First-principles data

With DFT-PBEsol, we obtain for CoNiGeSi (P2₁/m) a density of states N(E) averaged over approximately E_F ± 0.2 eV of 0.397 states/eV per atom.
With DFT-PBE, we obtain for Li₂AgF₆ (100) (P4₂/mnm) (7.1 Å film) a density of states N(E) averaged over approximately E_F ± 0.2 eV of 0.435 states/eV per atom.